[DFT (r2SCAN)] Mg2CuIn2 (Ibam): worst-axis resistivity scaling figure of merit ρ_0 × λ = 15.5 ×10⁻¹⁶ Ω m²
[r²SCAN+U+rVV10] RbTi2Br8 (P-1, triclinic): average Bader volume of Rb = 31.0 Å³, average Bader volume of Ti = 11.1 Å³, average Bader volume of Br = 40.0 Å³
[r²SCAN+U] TlAcFe2O6 (Imm2, orthorhombic): electron band mass = 0.39 m_0
[r²SCAN+rVV10] K2MgTe2 (Ibam): electron band mass = 0.26 m_0